Calculated properties

At the r2SCAN+rVV10 level, a Co atom (in C6H5CoO; bonded to 6 C, and to 2 Pd of the surface) of the adsorbed product of the step CoCp(CO)2 → Co(C5H5)(CO)* + CO* on clean Pd(111) (coverage 0.95 per nm²) (remark: may be in another magnetic state; the product may have lower forms) shows a minimum Co–C bond length of 1.82 Å, a longest Co-C bond distance of 2.12 Å, a minimum Co–Pd bond distance to the substrate of 2.50 Å, a distance from Co to the farthest surface Pd atom bonded to it of 2.56 Å and a height along the surface normal, measured from the adsorbate-free slab's topmost heavy atom of 2.0 Å.

At the r2SCAN+rVV10 level, a Co atom (bonded to 7 C, and to 2 Co of the surface) of intact adsorbed CoCp(CO)2 on clean Co(0001) (coverage 1.19 per nm²) shows a minimum Co–C bond length of 1.86 Å, a longest Co-C bond distance of 2.12 Å, a shortest bond length Co-Co (to the surface) of 2.48 Å, a longest bond length Co-Co (to the surface) of 2.49 Å and a height along the surface normal, measured from the adsorbate-free slab's topmost heavy atom of 2.1 Å.